DFT results

According to HSE06, a randomly substituted solid solution of Ge0.889Sn0.111 (space group Fd-3m) has a calculated band gap including spin-orbit coupling of 0.29 eV and a calculated band-gap bowing of 2.41 eV.
At the HSE06 level, a randomly substituted solid solution of Mg0.111Zn0.889Se (space group F-43m) shows a calculated band gap including spin-orbit coupling of 2.46 eV and a calculated band-gap bowing of 0.30 eV.